When the aqueous cleavage of the Si-O bond of SiF3-OSO2OH (a cluster model of SiO2 in sulfuric acid) by HF with H3O⁺ (3 further explicit waters, etchant at 1 mol/L, its parts already together, associative path) is calculated with B3LYP-D4/C-PCM (remark: this method missed its lab check), the Gibbs free energy rise ΔG (25 °C, between the two barrier-defining points of ωB97M-V) is 23.3 kJ mol⁻¹.

We ran r²SCAN on a Ga atom (bonded to 4 O; 2.35 Å from the defect) at an O vacancy holding one H (charge +1; as H on metal; the missing O was bonded to 3 Ga; nearest metals Ga at 2.0 Å, Ga at 2.2 Å, Ga at 2.7 Å, Ga at 3.0 Å and Ga at 3.3 Å) in amorphous In-Ga oxide (In:Ga = 1:5) (remark: not checked against measurements; a learned potential made the glass; includes a lasting rearrangement of the glass; without the cell's charged background, about 0.2 eV higher per unit of positive charge; with the core hole its sign may differ) and found that its Ga 1s binding energy shift in the initial-state approximation, relative to the Ga mean in the pristine film is 0.94 eV and its ΔEB(Ga 1s, initial state) with respect to the same site in the defect-free cell is 0.68 eV.

When an isolated pair of neutral Al and Sr atoms (lowest electronic state found, spin-unrestricted) is calculated with scalar-relativistic r2SCAN, the net number of unpaired electrons at 1.1 Å is 3, the net number of unpaired electrons at 1.2 Å is 1, the net number of unpaired electrons at 1.3 Å is 1, the net number of unpaired electrons at 1.4 Å is 1, the net number of unpaired electrons at 1.5 Å is 1 and the net number of unpaired electrons at 1.6 Å is 1.

We ran RPBE ΔSCF on r2SCAN+rVV10 geometries on a surface Ni atom (bonded to 6 Si, and to N of the adsorbate; 1.7 Å below the adsorbate-free surface's top heavy atom) beside adsorbed atomic N on pristine (010) facet of Pnma NiSi (smallest lattice constant b) (θ = 0.89 nm⁻²) (remark: its lab check passed, but had no case like this; the thin slab distorts; the surface is metastable, as it has a lower form) and found that its Ni 2p3/2 binding energy shift relative to the substrate peak is -0.40 eV.

We ran HSE06 on r2SCAN geometries on an H atom (of a hydroxyl; nearest O at 1.042 and 1.43 Å; its O has Ga at 1.84 Å (which has 4 O), In at 2.12 Å (5 O)) at interstitial H (charge +1; as a hydroxyl; nearest metals Ga at 2.3 Å, In at 2.7 Å, In at 2.8 Å, Ga at 2.8 Å and In at 3.0 Å) in InGaZnO₄ (amorphous) (remark: such values missed their lab check, which had only other elements; a learned potential made the glass) and found that its quadrupolar coupling C_Q(²H) is 0.116 MHz and its ηQ is 0.15.

We ran RPBE on r2SCAN geometries on an extra Ir atom in amorphous Ta4N5 (relaxed from the largest voids, mean over sites) (remark: not checked against measurements; a learned potential made the glass; the glass settled further at some sites) and found that its heat of solution relative to bulk Ir is 1.02 eV.

We ran r2SCAN+rVV10 on a surface Si atom (bonded to Si and 4 Ti, and to Si of the adsorbate; 0.2 Å above the adsorbate-free surface's top heavy atom) beside reacted SiMe3Cl (split into C3H9Si (on Si and Ti) and Cl (on Ti)) on bare C54-TiSi2(001) (coverage 0.64 per nm²) (remark: the thin slab distorts; the surface is metastable, as it has a lower form; other products may be lower) and found that its length of the Si–Si bond is 2.56 Å, its Si-Ti bond length (min) is 2.65 Å, its longest Si–Ti bond is 2.88 Å and its length of the Si–Si bond to the adsorbate is 2.36 Å.

When a free pair of neutral bromine and technetium atoms (lowest-lying state found, unrestricted orbitals) is calculated with scalar-relativistic Hartree-Fock (remark: unlike r2SCAN's), the net number of unpaired electrons at 1.2 Å is 4, the net number of unpaired electrons at 1.3 Å is 4, the net number of unpaired electrons at 1.4 Å is 4, the net number of unpaired electrons at 1.5 Å is 4, the net number of unpaired electrons at 2 Å is 6 and the net number of unpaired electrons at 2.2 Å is 6.

When the gas-phase dissociative electron attachment e⁻ + CCl2I → CClI⁻ + Cl is calculated with PBE0-D3(BJ)//ωB97X-D3(BJ) (remark: not checked against measurements), the thermochemical threshold at 0 K is 1.17 eV.

We ran r2SCAN with HSE06 band edges on Al incorporated on the Ga sublattice (AlGa) in gallium arsenide (GaAs) and found that its only stable charge state q is 0.00 e.

When the gas-phase dissociation SeF → Se + F is calculated with r2SCAN-D4//ωB97X-D3(BJ) (remark: not checked against measurements), the dissociation energy at 0 K is 3.49 eV.

We ran optB88-vdW//rev-vdW-DF2 on bond scission in SiBr₃I* yielding SiBr₃* + I* on hexagonal MoSi₂(101̄1) terminated by Si atoms (remark: the same calculation in rev-vdW-DF2 missed its lab check; the surface itself rearranges) and found that its transition-state energy relative to the adsorbed reactant is 0.25 eV and its TS energy vs. gas-phase reactant is -0.49 eV.